When a neutral S vacancy defect (site 4 of 5) in S5SeZn6 (space group P1) (24-site supercell) is calculated with PBE, the mean outward shift of the defect site's first shell of neighbours is -0.161 Å and the largest shift of a host atom is 0.752 Å.